DFT-r2SCAN predicts that tetragonal Hf3GeO8 (I-42m, tetragonal) has a minimum matching area on Si(111) within 2% lattice mismatch of 205 Å² and an in-plane strain for the best simple epitaxial match to the silicon (111) substrate of 9.2 %.

DFT-r2SCAN predicts that tetragonal Mn6GeSi (P4/mmm, tetragonal) has a minimum matching area on Si(111) within 2% lattice mismatch of 205 Å² and an in-plane strain for the best simple epitaxial match to the silicon (111) substrate of 3.4 %.